The point defect Au<sub>Bi</sub><sup>0</sup> in AuBiAs [No. 198] (24-atom supercell) was studied in HSE06, where its DOS near E<sub>F</sub> (about ±0.4 eV) equals 0.389 states/eV per atom. The point defect Vac<sub>Sc</sub><sup>0</sup> (4-fold site) in Sc<sub>4</sub>SbS<sub>2</sub> [No. 11] (28-atom supercell) was studied in r2SCAN, where its DOS near E<sub>F</sub> (about ±0.4 eV) equals 0.555 states/eV per atom. The point defect Co<sub>Pt</sub> in L12 TiPt<sub>3</sub> [No. 221] (1 out of 24) was studied in r2SCAN, where its DOS near E<sub>F</sub> (about ±0.4 eV) equals 0.557 states/eV per atom. Within WC, the point defect Mn<sub>Cu</sub> (8-fold site) in Sr<sub>5</sub>Cu<sub>3</sub> [No. 69] (1 out of 12) is found to have a DOS near E<sub>F</sub> (about ±0.4 eV) of 0.740 states/eV per atom, an electron spin polarization in an energy window around E<sub>F</sub> of -9.54 %, a total spin magnetic moment of the cell of 4.094 μ_B and a maximum atom-resolved spin moment of 4.567 μ_B. Within LDA, the point defect F<sub>S</sub> in TiS [No. 194] (1 out of 18) is found to have a DOS near E<sub>F</sub> (about ±0.4 eV) of 0.716 states/eV per atom. Within r2SCAN, CaAuMgZnGa [No. 5] is found to have a DOS near E<sub>F</sub> (about ±0.4 eV) of 0.432 states/eV per atom, a G<sub>H</sub> of 21.71 GPa, a VRH Young's modulus of 58.11 GPa, a mixing energy relative to CaAuZn<sub>2</sub>Ga and CaAuMg<sub>2</sub>Ga in the I4mm structure of -9.870 meV atom⁻¹, a ν (Hill average) of 0.338 and a polycrystalline longitudinal elastic wave velocity v<sub>l</sub> of 3.722 km s⁻¹. The point defect Ge<sub>Pd</sub> in VPd<sub>3</sub> [No. 221] (1 out of 24) was studied in HSE06 (remark: doubtful), where its DOS near E<sub>F</sub> (about ±0.4 eV) equals 0.253 states/eV per atom and its total spin magnetic moment of the cell equals 15.88 μ_B. Within LDA, Cu<sub>2</sub>TiTe<sub>3</sub> [No. 11] is found to have a DOS near E<sub>F</sub> (about ±0.4 eV) of 0.323 states/eV per atom.